Computed values

Within r2SCAN, the P–vacancy complex (P_N–Va_N) in wurtzite GaN (defect charge -1, Cs point symmetry) is found to have a ⟨d(P–Ga)⟩ over 4 Ga neighbors of the defect P of 2.246 Å and a total spin magnetic moment of 0 Bohr magnetons.